Simulation summary

Compound, Space group, System, Method, Remark, Result
α-quartz silica, P3_221, "C on the O site neighboring Ge on the Si site, charge -1, spin 1/2, about C1 symmetry, nucleus: O with 1 Si at 1.59 Å and 1 Ge at 1.78 Å, 3.01 Å from the atom with the most spin", r2SCAN on HSE06 geometries, in a test radical the isotropic part was over 25% off the all-electron value, isotropic ¹⁷O hyperfine coupling a -16.7 MHz; axial ¹⁷O hyperfine coupling b (A∥ = a + 2b) -3.52 MHz
an isolated pair of neutral Kr and Re atoms, -, lowest electronic state found, scalar-relativistic r2SCAN, -, highest occupied orbital energy (2.4 Å apart) -4.21 eV; highest occupied orbital energy (2.6 Å apart) -4.23 eV; highest occupied orbital energy (2.8 Å apart) -4.33 eV; highest occupied orbital energy (3 Å apart) -4.45 eV; highest occupied orbital energy (3.25 Å apart) -4.59 eV; highest occupied orbital energy (3.5 Å apart) -4.71 eV
the aqueous oxidation of the Si-Ge bond of SiH2(OH)-GeH3 (a cluster model of SiGe) by HO2⁻, -, "3 further explicit waters, etchant at 1 mol/L, multistep oxidation", ωB97M-V/SMD//B3LYP-D4, this method missed its lab check; ωB97M-V's barriers for Ge and SiGe are far above those from measured etch rates, "Gibbs energy barrier at 25 °C (largest rise from the reactants or any minimum reached first) 33.4 kJ/mol; log10 of the Eyring rate per bond in s⁻¹ (25 °C, 1 mol/L of etchant) 6.9; log10 of the second-order Eyring rate constant per bond in L mol⁻¹ s⁻¹ (25 °C, dilute limit) 9.1"
α-gallium nitride, -, "Ge on the Ga site neighboring a N vacancy defect, charge 0, atom: Ga with 3 N at 1.96 to 1.98 Å, 1.8 Å from the defect", r2SCAN ΔSCF, "such values missed their lab check, which had only other elements", core-level Ga 2p binding-energy shift (relative to the perfect crystal) -0.15 eV; initial-state part of the Ga 2p shift (relative to the perfect crystal) 0.36 eV; final-state (screening) part of the Ga 2p shift (relative to the perfect crystal) -0.51 eV